With r²SCAN, we obtain for interstitial Rh in amorphous MgSiO₃ (net charge +3, mean of per-cell minimum-energy sites) (remark: a learned potential made the glass) a q_Bader(Rh) of 1.40 e and a total magnetic moment of 0.0 μB. With r²SCAN, we obtain for vacancy-assisted rhodium migration in hexagonal MoC (molybdenum monocarbide) in P6̄m2 (on the Mo sublattice, in a pair with one Mo vacancy) a QTAIM charge of Rh in the ground-state configuration of 0.36 e, a magnetic moment of Rh in the lowest-energy state of 0 μB, a defect-induced volume change upon relaxation, lowest-energy state of -2.9 Å³ and a minimum Rh-C distance in the ground state of 2.21 angstrom. With r²SCAN, we obtain for Rh on Hf's site in HfB2 in P6/mmm a Rh Bader charge of -0.04 e, a μ(Rh) of 0 μB, a trace of the relaxation volume tensor of -0.9 Å³, a minimum Rh-B distance of 2.28 angstrom and a minimum Rh-Hf distance of 2.87 angstrom. Calculations on an interstitial Rh atom in low-density a-SiO₂ (0 charge state, average over supercells) with r²SCAN (remark: the glass is a bond-switching model) yield a Bader charge of Rh at the migration saddle point of 0.05 e, a net spin moment at the migration saddle point of 1 μB, a nearest-neighbor distance of Rh at the transition state of migration of 2.33 angstrom and a deformation energy of the glass at the diffusion transition state of 1.05 eV. Calculations on interstitial Rh in amorphous Ge₂As₃Se₅ (0 charge state, average over supercells) with r²SCAN (remark: a learned potential made the glass; charge or spin leaves the guest in some cells; the guest binds to a flaw of the glass in some cells) yield a Bader net charge qB of Rh at the initial site of the migration path of 0.04 e, a total magnetisation at the starting point of the migration path of 1 μB, a distance between Rh and the closest neighboring atom in the initial configuration for migration of 2.42 angstrom and an E_strain of the glass (initial state of migration) of 2.30 eV. With r²SCAN, we obtain for an extra Rh atom in organosilicate glass (SiCOH) with one methyl group to three Si (charge +2, mean over cells' lowest sites) (remark: the glass is a bond-switching model) a q_Bader(Rh) of 1.10 e and a total magnetic moment of 1 μB. With r²SCAN, we obtain for a rhodium atom occupying a tantalum lattice site in tetragonal Ta₄N₃ in I4/mmm (vacancy-ordered rock-salt structure, lowest-energy inequivalent site) a Rh Bader charge of -0.56 e, a μ(Rh) of 0 μB, a trace of the relaxation volume tensor of 2.6 Å³, a minimum Rh-N distance of 2.47 angstrom and a minimum Rh-Ta distance of 2.57 angstrom. With r²SCAN, we obtain for interstitial Rh in amorphous Ta₂O₅ (net charge 0, mean of per-cell minimum-energy sites) (remark: a learned potential made the glass) a q_Bader(Rh) of 0.36 e and a total magnetic moment of 1 μB. With r²SCAN, we obtain for an extra Rh atom in amorphous silicon oxycarbide with 9% C and no H (charge +1, mean over cells' lowest sites) (remark: the glass is a bond-switching model) a q_Bader(Rh) of 0.13 e and a total magnetic moment of 0.7 μB. Calculations on interstitial Rh in amorphous SrTiO₃ (+1 charge state, average over supercells) with r²SCAN (remark: a learned potential made the glass) yield a Bader net charge qB of Rh at the initial site of the migration path of 0.50 e, a total magnetisation at the starting point of the migration path of 0.0 μB, a distance between Rh and the closest neighboring atom in the initial configuration for migration of 2.03 angstrom and an E_strain of the glass (initial state of migration) of 1.39 eV. With r²SCAN, we obtain for vacancy-assisted rhodium migration in orthorhombic TiSi₂ (titanium disilicide) in Cmcm (on the Si site, paired with a V_Si, axes a < c < b) a QTAIM charge of Rh in the ground-state configuration of -1.07 e, a magnetic moment of Rh in the lowest-energy state of 0 μB, a defect-induced volume change upon relaxation, lowest-energy state of -1.9 Å³, a minimum Rh-Si distance in the ground state of 2.46 angstrom and a minimum Rh-Ti distance in the ground state of 2.60 angstrom.